Task: estimate the r²SCAN+rVV10 result for a top Al atom (originally bonded to 3 F and 3 O) carrying 1 NMe3 on fluorinated α-Al2O3(0001) with 10.2 F/nm² (restructured surface, 1.37 nm² supercell) (remark: a state may be metastable; the surface has many rebuilt forms, and lower ones may exist).
Answer: Bader net atomic charge (NAC) of Al 2.59 e, Σq_Bader over the ligands 0.08 e, distance the Al atom is displaced outwards 0.15 angstrom, shortest bond length between the Al atom and the surface 1.79 angstrom and number of bonds still linking the Al atom to the surface 5

Task: estimate the r²SCAN+rVV10 result for the added Al atom (originally bonded to 5 F) carrying 1 NH2 (the surface has 1 F fewer) on α-AlF3(01-12) decorated with a single added AlF3 unit (surface area of 1.92 nm² per cell).
Answer: Bader net atomic charge (NAC) of Al 2.61 e, Σq_Bader over the ligands -0.77 e, distance the Al atom is displaced outwards 0.04 angstrom, shortest bond length between the Al atom and the surface 1.86 angstrom and number of bonds still linking the Al atom to the surface 3